the CH2CHCH2O adsorbate on Ru(0001) was studied in rev-vdW-DF2, where its shortest bond from adsorbate C to surface Ru equals 2.13 Å, its shortest bond from adsorbate O to surface Ru equals 2.10 Å, its longest C-H bond length within the adsorbate equals 1.14 Å, its longest C-C bond length within the adsorbate equals 1.52 Å and its C-O bond length within the adsorbate equals 1.44 Å.